First-principles data

harmonic transition-state theory on optB88-vdW//rev-vdW-DF2 run on reaction Ru(C2H5)Cp(CO)2* → Ru(C2H5)Cp(CO)* + CO* on Ru(10-15) precovered with 8.9 CO per nm², slab area 1.69 × 10⁻¹⁴ cm² per cell (remark: the same calculation in rev-vdW-DF2 missed its lab check on clean surfaces' barriers; may be too fast, as any rise to the separated fragments isn't counted) finished: log10 k_f(200 °C) in s⁻¹ = 6.3, log10 k_f(300 °C) in s⁻¹ = 7.5, log10 k_f(400 °C) in s⁻¹ = 8.4